Simulation summary

1. Ba2TiSnO6 (space group P4/mmm), +1.5% uniaxial strain along [100]: DFT-PBEsol (remark: doubtful) mean electron mass 0.67 electron masses